DFT results

CaRuFeP2 [I-4m2]
functional: DFT-PBEsol
ΔH_f: -0.93 eV per atom

Hf2S3Se [R3m]
functional: DFT-r2SCAN
remark: doubtful: it includes the strain energy of another functional's geometry
ΔH_f: -1.52 eV per atom

CrAg5 [Cmmm]
functional: DFT-r2SCAN
remark: doubtful: it includes the strain energy of another functional's geometry
ΔH_f: 0.12 eV per atom

Pt3AgAu [#1]
functional: PET-MAD-S 1.6 (machine-learned potential)
ΔH_f: -0.02 eV per atom

Hf3NbN [#221]
functional: revTPSS
ΔH_f: -0.75 eV per atom

MoFe3Te4 [P-43m]
functional: DFT-r2SCAN
remark: doubtful
ΔH_f: 0.00 eV per atom

Pb4N2Se [#63]
functional: DFT-r2SCAN
ΔH_f: 0.24 eV per atom

AuZrP2 [P4/nmm]
functional: DFT-HSE06
remark: doubtful: it includes the strain energy of another functional's geometry
ΔH_f: -0.63 eV per atom